First-principles data

According to ωB97M-V/SMD//B3LYP-D4 with no outer waters, the monocation [Ba(H3SiO4)(H2O)8]⁺ in water solution (capped square antiprismatic, singlet, ligand bound by 1 OH, protonated at O ×2 and coordinated O; ligand, in any protonation state: silicate) has a largest Ba–water Wiberg bond order of 0.04.